First-principles data

## monoclinic LaSr2NaTe4 (#10)
PBEsol+D3 results
volume: 33.7 Å³ per atom

## tetragonal TiRuHfSi2 (#119)
DFT-HSE06 results
volume: 15.7 Å³ per atom

## orthorhombic Ni4Mg2AsP3 (#38)
DFT (LDA) results
volume: 13.3 Å³ per atom

## monoclinic TlRbCs2F4 (#10)
DFT-HSE06 results
volume: 25.3 Å³ per atom

## triclinic Zn4HgTe3S2 (#1)
Stillinger-Weber (force field) results
volume: 25.8 Å³ per atom

## tetragonal CdZnO2 (#123)
DFT (LDA) results
volume: 11.2 Å³ per atom

## cubic AuCaBaP (#216)
WC results
volume: 26.0 Å³ per atom

## rhombohedral InPd3Sr2 (#166)
optB88-vdW results
volume: 22.4 Å³ per atom

## monoclinic BiVO5 (#15)
r2SCAN+D3(BJ) results
volume: 15.4 Å³ per atom

## tetragonal SnGa2Mg4Ba (#123)
PET-OMAD-S (machine-learned potential) results
volume: 25.3 Å³ per atom

## hexagonal CrP2 (#194)
DFT-HSE06 results
volume: 13.9 Å³ per atom

## KTlInTaSe4 (I222)
DFT-PBEsol results
volume: 29.8 Å³ per atom

## AuAg3 (I4/mmm), -3% biaxial strain in the (001) plane
DFT-PBEsol results
volume: 16.4 Å³ per atom

## tetragonal B2NP (#115), at 4 GPa
LAK results
volume: 8.6 Å³ per atom

## rhombohedral Sc2AsTe (#166)
AM05 results
volume: 22.2 Å³ per atom

## tetragonal RuSrP (#129), (001) biaxial strain, ε = -2.4%
TM results
volume: 23.1 Å³ per atom

## rhombohedral In5NP4 (#160), -3% axial strain in the [0001] direction
DFT-PBEsol results
volume: 23.0 Å³ per atom

## Ni2AgAl3 (Cmmm)
r2SCAN+rVV10 results
volume: 13.0 Å³ per atom

## In2Al2P3As (R3m)
optB86b-vdW results
volume: 23.9 Å³ per atom

## triclinic GaPdTe4 (#2)
PET-OMat-S (machine-learned potential) results
volume: 26.3 Å³ per atom

## monoclinic Al2In2NP3 (#5)
GFN1-xTB (tight binding) results
volume: 21.1 Å³ per atom

## orthorhombic Cd3HgO4 (#47), -1.5% axial strain in the [010] direction
DFT-PBEsol results
volume: 13.2 Å³ per atom

## tetragonal Zn2GeTe4 (#121), +0.75% axial strain in the [100] direction
DFT-HSE06 results
volume: 31.4 Å³ per atom

## rhombohedral SrBa2H3O3Br3 (#146), +1% axial strain in the [11-20] direction
BEEF-vdW results
volume: 22.7 Å³ per atom